First-principles data

[LAK] Al on Hf's site in a stack of amorphous HfO2 and amorphous SiO2 between TiN(001) electrodes with 1.7 more O per nm², 2.4 Å off the electrode's outermost plane at interface 1 (with a-HfO2), site: 1 N + 6 O, 8.6×10¹³ per cm² (remark: one site in one model; only its sign was checked against measurements): Δφ_bn (positive if EWF rises) = 0.22 eV
[PBEsol] otherwise H-covered Si(110), band of the bend of SiH bonded to Ge (mixed with the bend of H bonded to two Si; one mode per cell) at the reacting site after the step SiH2Cl* → SiH* + HCl(g) (at two bonded surface atoms (Ge-SiH2Cl and Ge-H)), 1.3 nm² cell (remark: not checked against measurements; the product may have lower forms): infrared intensity per cell for polarization perpendicular to the surface = 2.0 km/mol
[optB88-vdW//rev-vdW-DF2] reaction of adsorbed CH with adsorbed O to form adsorbed OH and adsorbed C on Ir(211) (remark: not checked against measurements): ΔE_rxn (species adsorbed separately) = 0.36 eV
[HSE06] polar orthorhombic (Pca21) ZrO2 with Y on 3.12% of the cation sites, Ga on 3.12% of the cation sites and compensating vacancies on 1.56% of the O sites, stress-free, one quasi-random Zr30YGaO63 cell (remark: not checked against measurements): ε_∞ (mean) = 4.61
[rev-vdW-DF2] solid Cu(tfac)2, molecular crystal, space group P-1, 1 formula unit per primitive cell: mean Cu-O bond length = 1.935 angstrom, shortest F···H contact between neighbouring molecules = 2.40 angstrom, shortest O···H contact between neighbouring molecules = 2.48 angstrom, shortest F···C contact between neighbouring molecules = 3.13 angstrom, shortest Cu···C contact between neighbouring molecules = 3.22 angstrom
[r²SCAN+rVV10//rev-vdW-DF2] CH3N(CH)CCH adsorbate on the Al/Co-terminated CoAl(110) facet (remark: the same calculation in rev-vdW-DF2 missed its lab check; the slab's lower magnetic state isn't used): formation energy taking CH4(g), NH3(g) and H2(g) as reference states = 4.64 eV
[transition-state theory on optB88-vdW//r²SCAN+rVV10] bare Cu(111), reaction AlMe2(OiPr) → C5H12AlO* + H* (by C-H scission; AlMe2(OiPr) = isopropoxodimethylaluminium) at a full inhibitor layer of butanethiol (bound by BuSH → C4H9S* + ½ H2; 6.1 per nm²), 1.48 nm² cell, gas at 10 Pa (remark: not checked against measurements; a surface atom is drawn up, over an unknown barrier; from a constrained structure, not a true saddle; the final products' energy is unknown; with estimated vibrations): log10 of the site-normalized net reaction rate in s⁻¹ at 150 °C, with competing channels neglected = -29.4, log10 of the site-normalized net reaction rate in s⁻¹ at 250 °C, with competing channels neglected = -24.0, log10 of the site-normalized net reaction rate in s⁻¹ at 350 °C, with competing channels neglected = -20.4
[ωB97M-V/C-PCM//B3LYP-D4] aqueous-phase reaction between HF and SiH(SiH3)2(OSiH3) forming SiHF(SiH3)(OSiH3) and SiH4, purely implicit solvation in pure water, undissociated molecules at 1 M (remark: checked against only a few measurements): ΔG at 25 °C = -143.5 kJ/mol
[ωB97M-V//ωB97X-D3(BJ)] gas-phase dissociation Hf(NMe2)2(OEt)⁻ → Hf(NMe2)(OEt)⁻ + NMe2 (remark: not checked against measurements): D(0 K) = 3.81 eV
[LAK on r²SCAN geometries] amorphous InGaZnO4 of low density (5.24 g/cm³), Ga atom (bonded to 4 O; 3.79 Å from the defect) at an O vacancy (charge +2; the missing O was bonded to 1 In and 2 Zn; nearest metals Zn at 2.2 Å, In at 2.4 Å, Zn at 3.0 Å, Ga at 3.1 Å and Ga at 3.2 Å) (remark: such values missed their lab check; a learned potential made the glass): ⁷¹Ga quadrupole coupling constant (C_Q) = 20.7 MHz
[ωB97M-V/SMD//B3LYP-D4 with 12 explicit outer waters] one-electron reduction of [NiCl2(H2O)4]⁺ to [NiCl2(H2O)4] in aqueous solution (remark: the method's mean absolute error on like measurements is 0.19 V): standard electrode potential relative to the standard hydrogen electrode (SHE) = 2.46 V
[r²SCAN+rVV10] polar orthorhombic (Pca21) Hf0.5Zr0.5O2 with Er on 12.5% of the cation sites and compensating vacancies on 3.12% of the O sites, no applied stress, one SQS realization with cell contents Hf14Zr14Er4O62: average Bader charge of Er = 2.21 e, average Bader charge of Hf = 2.72 e, average Bader charge of Zr = 2.68 e, average Bader charge of O = -1.36 e
[PBEsol + Landauer transport] Σ5 (310)[001] symmetric tilt GB in CsCl-type NiAl with Sn on Al sites, with 1.29 solute atoms per square nanometre (remark: the same calculation in r2SCAN missed its lab check on pure metals' clean boundaries; may not be converged): excess specific resistance relative to the clean boundary = 0.036 fΩ m², resistance-area product = 0.592 fΩ m², mean electron reflection probability = 37.3 %, Landauer conductance per unit cross-sectional area = 0.6307 ×10¹⁵ S/m²
[rev-vdW-DF2] a-SiO2 (4.1 OH/nm²), band of the Si-O stretch of O bonded to Hf and Si (mixed with the Si-O stretch of OH bonded to Si; motion of the slab's own bonds; the higher in wavenumber of 2 such; one mode per cell) at the reacting site after the step O-H* + O-Hf(C5H5)(NMe2)2* → (O)2Hf(C5H5)(NMe2)* + HNMe2 (earlier: HfCp(NMe2)3 binds at O-H and loses NMe2 as HNMe2), A_cell = 1.5 nm² (remark: not checked against measurements; one small patch, and a learned potential made the glass; the product may have lower forms): infrared intensity per cell for polarization perpendicular to the surface = 440 km/mol
[PBE0-D3(BJ)//ωB97X-D3(BJ)] O⁻ + NbCl2⁺ ion-pair channel of gas-phase NbOCl2 under electron impact (remark: not checked against measurements): thermochemical threshold E_th(0 K) = 13.79 eV
[LAK on r²SCAN+rVV10 geometries] 2H-stacked MoSe2 (P63/mmc) in which tantalum substitutes for 3.12% of the molybdenum atoms (impurity density 5.0×10²⁰ cm⁻³), layered crystal in bulk form, neutral dopant superlattice, r2SCAN+rVV10 cell parameters of the undoped host, SOC excluded (remark: the same calculation in HSE06 missed its lab check): optical m* (undoped host, RBA, same hole density p) = 0.987 mₑ, unscreened intraband plasma energy ħω_p of the dopant-free host with the Fermi level rigidly shifted to the same hole density = 0.840 eV
[PBE0-D3(BJ)/SMD//B3LYP-D4] H3PO4-mediated Si–N bond scission in aqueous solution at a Si(OH)-NH vertex of the Si4(NH)6 cage (silicon nitride cluster model, H on the other vertices), 3 additional explicit water molecules, 1 M etchant, direct pathway without an adduct, not the lowest path found (remark: this method missed its lab check; ωB97M-V's Si-N barriers are far below those from measured etch rates): largest free energy barrier at 25 °C measured from the reactants or any preceding minimum = 30.5 kJ/mol
[RPBE] diffusion of the Si vacancy along the coincidence interface of B20 CoSi(001) with Ti-terminated TiN(111), matched at 6:15 surface cells, rotated by 0°, TiN strained by 1.5% and -2.4% (remark: the same calculation in r2SCAN missed its lab check; an idealized interface; not relaxed in its magnetic state; the interface was relaxed in a higher electronic state): segregation energy relative to the same defect in bulk CoSi (negative = favourable) = -0.80 eV
[r2SCAN] non-crystalline In-Ga oxide of metal composition In:Ga = 1:2, Ga atom (neighbours O at 1.84, 1.86, 1.88 and 1.89 Å; nearest metal Ga at 3.10 Å), sample 1, generated by quenching, no defect introduced (remark: not checked against measurements; a learned potential made the glass): initial-state Ga 1s core-level shift (CLS) from the mean Ga binding energy in the defect-free film = 0.04 eV
[HSE06] O interstitial in a TiN(001)/monoclinic HfO2(010)/TiN(001) stack, within the electrode, d = 2.3 Å from interface 1, 9.4×10¹³ cm^-2 (remark: one site in one model; the defect moves or rebonds away from this site): Bader charge of the O atom = -1.43 e
[r2SCAN] Al (Fm-3m), pair of substitutional silicon (replacing aluminum) and interstitial nitrogen atoms, 4.37 Å pair in a 108-site cell, 1 host atom common to both first shells, N–Al coordination number 4 (remark: not checked against measurements): E_b (positive if bound) = -0.026 eV
[ωB97M-V//ωB97X-D3(BJ)] the gas-phase dissociative ionization e⁻ + Rh(CO)(NH3) → Rh(NH3)⁺ + CO + 2 e⁻ (remark: not checked against measurements; unsure, as CCSD(T) disagrees): thermochemical threshold E_th(0 K) = 8.36 eV
[PBE0-D3(BJ)//ωB97X-D3(BJ)] SiBr3 + SiBrCl3 abstraction channel of the gas-phase SiBr4 + SiCl3 reaction: reaction enthalpy ΔH_r (298 K) = -15.2 kJ/mol
[r²SCAN+rVV10] amorphous SiBCN with 8 at.% H (Si28B24N54C8H10 model), reaction B-N + HF → B-F + H-N of one molecule with one B-N bond, initial state with the molecule next to one typical site: 1.43 Å bond, target B with 3 N neighbors, leaving N with 3 B neighbors, angles to the bond 111° and 123° (remark: the glass is a bond-switching model): distance of the departing nitrogen atom from the attacked boron atom = 1.43 angstrom, B–F distance (attacked atom to the molecule's F) = 3.48 angstrom, r(F_mol···H_transferred) = 0.99 angstrom, distance between the leaving-group nitrogen and the transferring hydrogen = 3.39 angstrom